At the r2SCAN level, monoclinic VRh2Pt6 [C2/m] shows a theoretical band gap of 0.00 eV.
According to r2SCAN, hexagonal YMg7 [P-6m2] has a mean Bader basin volume (Y) of 50.0 Å³ and a mean Bader basin volume (Mg) of 20.6 Å³.
At the r2SCAN level, tetragonal LaMgGeF [P4/nmm] shows an electron density of states mass of 0.42 m_e, an effective density of conduction states at 300 K of 6.8e+18 per cm³, a distance to the next conduction band of 0.35 eV, a hole mass of 0.41 m_e, a hole density of states mass of 1.5 m_e and an effective density of valence states at 300 K of 4.4e+19 per cm³.
At the r2SCAN level, trigonal MgTiPt [P-3m1] shows a field gradient Vzz (Ti) of 2.18 ×10²¹ V/m², a field gradient's asymmetry (Ti) of 0.00, a quadrupole coupling size (Ti) of 13.0 MHz and a highest NQR line (Ti) of 2.79 MHz.
At the r2SCAN level, Mg4GaSi3 [Pmm2] shows a formation energy of -0.05 eV per atom.
According to r2SCAN, CaLaZn2Si2 [P-3m1] has a field gradient Vzz (Ca) of -0.40 ×10²¹ V/m², a field gradient's asymmetry (Ca) of 0.00, a quadrupole coupling size (Ca) of 0.391 MHz, a highest NQR line (Ca) of 0.084 MHz, a field gradient Vzz (La) of 1.97 ×10²¹ V/m² and a field gradient's asymmetry (La) of 0.00.
At the r2SCAN+rVV10 level, rock-salt holmium monotelluride [Fm-3m] shows an interband ε2 (0.5 eV) of 3.7, an interband ε2 (0.75 eV) of 2.5, an interband ε2 (1 eV) of 1.8, an interband ε2 (1.25 eV) of 1.9, an interband ε2 (1.5 eV) of 2.5 and an interband ε2 (2 eV) of 3.0.
According to r2SCAN+U, orthorhombic Mn2O(PO4)2 [Pnma] has an electron effective mass of 2.70 electron masses.
At the r2SCAN level, La3TeO7 [Cmcm] shows a reflectance (450 nm) of 18 %, a reflectance (550 nm) of 14 %, a reflectance (633 nm) of 13 % and a reflectance (650 nm) of 13 %.
At the r2SCAN level, monoclinic Y3Zn2Si4 [C2/m] shows an elastic constant (C44) of 77.4 GPa, an elastic constant (C55) of 67.4 GPa, an elastic constant (C66) of 74.8 GPa, an elastic constant (C15) of -22.2 GPa, an elastic constant (C25) of -11.6 GPa and an elastic constant (C35) of -20.1 GPa.
According to r2SCAN+rVV10, trigonal silver bismuth selenide [P-3m1] has a nearest neighbours (Ag–Se) of 2.87 Å and a nearest neighbours (Bi–Se) of 2.96 Å.
According to r2SCAN+rVV10 shifted to the HSE06 gap, In3GaSb4 [I-42m] has a refractive index at long wavelengths of 3.80, an electronic permittivity of 14.4, a refractive index at 589 nm of 4.50, a birefringence at long wavelengths of 0.013, a birefringence at 589 nm of 0.004 and an onset of direct absorption at 1 per μm of 0.53 eV.
At the r2SCAN level, tetragonal CaY3Se4 [I4/mmm] shows a plasma frequency of 4.86 eV, a rms Fermi velocity of 7.60 ×10⁵ m/s, a resistivity times mean free path of 16.9 ×10⁻¹⁶ Ω m², a lowest plasma frequency of 3.15 eV, a highest plasma frequency of 5.52 eV and a resistivity times mean free path along best axis of 13.4 ×10⁻¹⁶ Ω m².
At the r2SCAN level, tetragonal CrRh2S4 [P4122] shows an electrons per atom (filled shells, Cr 3d) of 4.8, a band centre from the Fermi level (filled shells, Cr 3d) of -2.48 eV, an electrons per atom (filled shells, Rh 4d) of 7.9, a band centre from the Fermi level (filled shells, Rh 4d) of -2.80 eV, an electrons per atom (filled shells, S 3p) of 4.4 and a band centre from the Fermi level (filled shells, S 3p) of -4.26 eV.
According to r2SCAN, tetragonal silver zinc phosphate [I-4] has a formation energy of -1.79 eV per atom.
According to r2SCAN+U+rVV10, monoclinic ordered Cs0.5K0.5MnCl3 [C2/c] has a hole mass (at 4° from a) of 11 m_e and a hole mass (along b) of 16 m_e.
At the r2SCAN+rVV10 level, La6Sn2AsTe3 [C2/m] shows a mean Bader charge (La) of 1.56 e, a mean Bader charge (Sn) of -1.77 e, a mean Bader charge (As) of -1.77 e and a mean Bader charge (Te) of -1.34 e.
At the r2SCAN+SOC level, triclinic CaPbSn2Cl8 [P-1] shows a valence spin splitting of 0.00 meV, a valence spin splitting coefficient α of 0.00 eV Å, a conduction spin splitting of 0.00 meV and a conduction spin splitting coefficient α of 0.00 eV Å.
According to r2SCAN+rVV10, triclinic C8H14Cl4CuN4S2 [P-1] has a magnetic moment of 0.03 μB per atom.
At the r2SCAN+rVV10 level, monoclinic TlBeGaBr4 [P21/m] shows an electron effective mass of 0.57 electron masses.
According to r2SCAN, hexagonal Sc3NiIn [P63/mmc] has a shear modulus of 42.6 GPa, a Young's modulus of 107 GPa, a Poisson ratio of 0.26, a density of 4.82 g/cm³, a hydrostatic bulk modulus of 72.8 GPa and a universal anisotropy index of 0.29.
According to r2SCAN, tetragonal Cu3GeSe4 [I-42m] has a formation energy of -0.31 eV per atom.
At the r2SCAN+U level, monoclinic Tl2InPuCl6 [P21/c] shows a nearest neighbours (Pu–Cl) of 2.72 Å, a nearest neighbours (In–Cl) of 3.14 Å and a nearest neighbours (Tl–Cl) of 3.14 Å.
At the r2SCAN level, CaNi4Si4 [I4/m] shows a plasma frequency of 2.78 eV, a rms Fermi velocity of 5.26 ×10⁵ m/s, a resistivity times mean free path of 35.5 ×10⁻¹⁶ Ω m², a lowest plasma frequency of 2.55 eV, a highest plasma frequency of 3.19 eV and a resistivity times mean free path along best axis of 28.3 ×10⁻¹⁶ Ω m².